Simulation summary

| formula | symmetry | functional | remark | m_e* [m0] |
|---|---|---|---|---|
| Ba4PBiO | No. 107 | r2SCAN | - | 0.26 |
| Na3TaS4 | No. 121 | PBEsol | - | 1.03 |
| Li2TlAlSe4 | No. 82 | vdW-DF-C09 | - | 0.26 |
| CsCdSb | No. 194 | TM | - | 0.03 |
| YRhTe | No. 216 | OFR2 | - | 0.15 |
| Al3P2As | No. 44 | PBEsol | doubtful | 0.31 |
| LiIrS2 | No. 164 | r2SCAN | doubtful | 0.59 |
| CdZn3Se2Te2 | No. 160 | HSEsol | - | 0.12 |
| Ag2HgGeS2Se2 | No. 42 | r2SCAN | doubtful: the gap is so narrow that the bands may be inverted | 0.05 |
| Sr3PBr3 | Pm-3m | HSE06 | - | 0.41 |
| SrPb2O2F2 | No. 12 | r2SCAN | - | 0.82 |
| Ga2SSe2 | No. 8 | r2SCAN | - | 0.20 |
| LiYTe2 | P3m1 | v2-sregTM | - | 0.67 |
| Ac4N2O3 | No. 12 | r2SCAN | - | 0.52 |
| BeHgZn2S4 | No. 160 | r2SCAN | - | 0.20 |
| KMg4Sb3 | No. 123 | HSE06 | - | 0.38 |